Crystal  Space group  Functional  Result
trigonal Fr₂KI₃  P-3m1  r2SCAN shifted to the HSE06 gap + SOC  refractive index at long wavelengths 1.73; electronic permittivity 3.01; refractive index at 589 nm 1.77; birefringence at long wavelengths 0.010; birefringence at 589 nm 0.012; Abbe number 25
rhombohedral IrTe₂Cl  R3m  r2SCAN shifted to the HSE06 gap + SOC  refractive index at long wavelengths 3.25; electronic permittivity 10.5; refractive index at 589 nm 4.23; birefringence at long wavelengths 0.393; birefringence at 589 nm 1.088; onset of direct absorption at 1 per μm 1.44 eV
rhombohedral RbLi₆IrO₆  R-3m  r2SCAN shifted to the HSE06 gap  refractive index at long wavelengths 2.07; electronic permittivity 4.29; refractive index at 589 nm 2.30; birefringence at long wavelengths 0.153; birefringence at 589 nm 1.147; onset of direct absorption at 1 per μm 1.80 eV
tetragonal Cs₂TlIBr₂  I4/mmm  r2SCAN+rVV10 shifted to the HSE06 gap  refractive index at long wavelengths 1.87; electronic permittivity 3.49; refractive index at 589 nm 1.94; birefringence at long wavelengths 0.070; birefringence at 589 nm 0.102; Abbe number 16
Na2Li2OsO6  P-31m  r2SCAN shifted to the HSE06 gap  refractive index at long wavelengths 2.43; electronic permittivity 5.89; refractive index at 589 nm 2.78; birefringence at long wavelengths 0.141; birefringence at 589 nm 0.254; onset of direct absorption at 1 per μm 2.67 eV
orthorhombic C₄H₆N₈O₄  Fdd2  r2SCAN+rVV10 shifted to the HSE06 gap  refractive index at long wavelengths 1.79; electronic permittivity 3.20; refractive index at 589 nm 1.84; birefringence at long wavelengths 0.238; birefringence at 589 nm 0.270; Abbe number 23
monoclinic Rb₂YBiTe₄  P2/m  r2SCAN+rVV10 shifted to the HSE06 gap  refractive index at long wavelengths 2.83; electronic permittivity 8.03; refractive index at 589 nm 3.41; birefringence at long wavelengths 0.292; birefringence at 589 nm 0.682; onset of direct absorption at 1 per μm 2.29 eV
triclinic RbBrCl₄  P-1  r2SCAN+rVV10 shifted to the HSE06 gap  refractive index at long wavelengths 2.04; electronic permittivity 4.16; refractive index at 589 nm 2.20; birefringence at long wavelengths 0.794; birefringence at 589 nm 1.009; Abbe number 7.5
monoclinic LiSr₂LaTe₄  P2/m  r2SCAN+rVV10 shifted to the HSE06 gap  refractive index at long wavelengths 2.52; electronic permittivity 6.35; refractive index at 589 nm 2.82; birefringence at long wavelengths 0.073; birefringence at 589 nm 0.092; onset of direct absorption at 1 per μm 2.55 eV
triclinic C₁₅H₂₀Cl₂SiZr  P-1  r2SCAN+rVV10 shifted to the HSE06 gap  refractive index at long wavelengths 1.76; electronic permittivity 3.11; refractive index at 589 nm 1.80; birefringence at long wavelengths 0.015; birefringence at 589 nm 0.016; Abbe number 27
Tl2CdF4  I4/mmm  r2SCAN shifted to the HSE06 gap  refractive index at long wavelengths 1.81; electronic permittivity 3.28; refractive index at 589 nm 1.85; birefringence at long wavelengths 0.025; birefringence at 589 nm 0.027; Abbe number 28
monoclinic TaTeBr₉  P2₁/m  r2SCAN+rVV10 shifted to the HSE06 gap  refractive index at long wavelengths 2.29; electronic permittivity 5.23; refractive index at 589 nm 2.50; birefringence at long wavelengths 0.047; birefringence at 589 nm 0.091; Abbe number 6.5
triclinic BiGeF₅  P1  r2SCAN shifted to the HSE06 gap + SOC  refractive index at long wavelengths 1.75; electronic permittivity 3.05; refractive index at 589 nm 1.79; birefringence at long wavelengths 0.029; birefringence at 589 nm 0.032; Abbe number 26
monoclinic Cs₂S₂O₇  C2/c  r2SCAN shifted to the HSE06 gap  refractive index at long wavelengths 1.55; electronic permittivity 2.39; refractive index at 589 nm 1.56; birefringence at long wavelengths 0.005; birefringence at 589 nm 0.005; Abbe number 76
orthorhombic HoCdRhO₄  Imma  r2SCAN shifted to the HSE06 gap  refractive index at long wavelengths 2.21; electronic permittivity 4.87; refractive index at 589 nm 2.31; birefringence at long wavelengths 0.093; birefringence at 589 nm 0.115; onset of direct absorption at 1 per μm 2.84 eV
triclinic K₂U₃O₈(TeO₃)₂  P-1  r2SCAN shifted to the HSE06 gap  refractive index at long wavelengths 1.90; electronic permittivity 3.61; refractive index at 589 nm 1.95; birefringence at long wavelengths 0.115; birefringence at 589 nm 0.126; Abbe number 26
monoclinic KTl₃(SeO₃)₂  C2/m  r2SCAN shifted to the HSE06 gap  refractive index at long wavelengths 2.04; electronic permittivity 4.18; refractive index at 589 nm 2.12; birefringence at long wavelengths 0.102; birefringence at 589 nm 0.111; Abbe number 18
cubic Fr₂KYBr₆  Fm-3m  r2SCAN+rVV10 shifted to the HSE06 gap  refractive index at long wavelengths 1.73; electronic permittivity 3.01; refractive index at 589 nm 1.77; Abbe number 32; onset of direct absorption at 1 per μm 5.59 eV; calculated onset above band gap 0.19 eV
full-Heusler Na₂TlSb  -  r2SCAN shifted to the HSE06 gap + SOC  refractive index at long wavelengths 6.08; electronic permittivity 36.9; refractive index at 589 nm 2.32; onset of direct absorption at 1 per μm 0.43 eV; calculated onset above band gap 0.10 eV; onset of direct absorption at 10 per μm 0.77 eV
orthorhombic ScOF  Pmmn  r2SCAN+rVV10 shifted to the HSE06 gap  refractive index at long wavelengths 1.82; electronic permittivity 3.31; refractive index at 589 nm 1.84; birefringence at long wavelengths 0.152; birefringence at 589 nm 0.164; Abbe number 48
triclinic BaAg₂SnTeSe₃  P1  r2SCAN+rVV10 shifted to the HSE06 gap  refractive index at long wavelengths 2.76; electronic permittivity 7.63; refractive index at 589 nm 3.19; birefringence at long wavelengths 0.255; birefringence at 589 nm 0.410; onset of direct absorption at 1 per μm 1.74 eV
hexagonal TmYH₂Br₄  P-6m2  r2SCAN+rVV10 shifted to the HSE06 gap  refractive index at long wavelengths 2.08; electronic permittivity 4.34; refractive index at 589 nm 2.14; birefringence at long wavelengths 0.066; birefringence at 589 nm 0.079; Abbe number 26
monoclinic CsRb₂TlCl₄  P2/m  r2SCAN+rVV10 shifted to the HSE06 gap  refractive index at long wavelengths 1.68; electronic permittivity 2.82; refractive index at 589 nm 1.71; birefringence at long wavelengths 0.006; birefringence at 589 nm 0.007; Abbe number 32
rhombohedral GdSc(BO₃)₂  R-3  r2SCAN shifted to the HSE06 gap  refractive index at long wavelengths 1.79; electronic permittivity 3.20; refractive index at 589 nm 1.81; birefringence at long wavelengths 0.057; birefringence at 589 nm 0.059; Abbe number 58
trigonal La₆ZnGe₂S₁₄  P3  r2SCAN shifted to the HSE06 gap  refractive index at long wavelengths 2.53; electronic permittivity 6.38; refractive index at 589 nm 2.68; birefringence at long wavelengths 0.008; birefringence at 589 nm 0.010; Abbe number 13
CsGdTe2  R-3m  r2SCAN+rVV10 shifted to the HSE06 gap  refractive index at long wavelengths 2.49; electronic permittivity 6.18; refractive index at 589 nm 2.84; birefringence at long wavelengths 0.125; birefringence at 589 nm 0.309; onset of direct absorption at 1 per μm 2.32 eV
tetragonal Cu₆TaVS₈  P-4m2  r2SCAN shifted to the HSE06 gap  refractive index at long wavelengths 2.56; electronic permittivity 6.56; refractive index at 589 nm 2.82; birefringence at long wavelengths 0.001; birefringence at 589 nm 0.002; onset of direct absorption at 1 per μm 2.56 eV
trigonal Ba₃CaCo₂O₈  P-3m1  r2SCAN+U shifted to the HSE06 gap  refractive index at long wavelengths 2.03; electronic permittivity 4.10; refractive index at 589 nm 2.12; birefringence at long wavelengths 0.125; birefringence at 589 nm 0.142; Abbe number 12
orthorhombic Ba₃SrSn₄O₁₂  Pmmm  r2SCAN shifted to the HSE06 gap  refractive index at long wavelengths 1.97; electronic permittivity 3.89; refractive index at 589 nm 2.02; birefringence at long wavelengths 0.001; birefringence at 589 nm 0.001; onset of direct absorption at 1 per μm 3.25 eV
trigonal BaHgPaBr₆  P-31c  r2SCAN+rVV10 shifted to the HSE06 gap  refractive index at long wavelengths 1.78; electronic permittivity 3.17; refractive index at 589 nm 1.82; birefringence at long wavelengths 0.023; birefringence at 589 nm 0.025; Abbe number 24
monoclinic C₁₈H₁₉BrO₂  P2₁  r2SCAN+rVV10 shifted to the HSE06 gap  refractive index at long wavelengths 1.76; electronic permittivity 3.11; refractive index at 589 nm 1.81; birefringence at long wavelengths 0.199; birefringence at 589 nm 0.245; Abbe number 23
rhombohedral CsAsPo₂  R-3m  r2SCAN+rVV10 shifted to the HSE06 gap  refractive index at long wavelengths 4.51; electronic permittivity 20.3; refractive index at 589 nm 4.69; birefringence at long wavelengths 1.141; birefringence at 589 nm 0.418; onset of direct absorption at 1 per μm 0.66 eV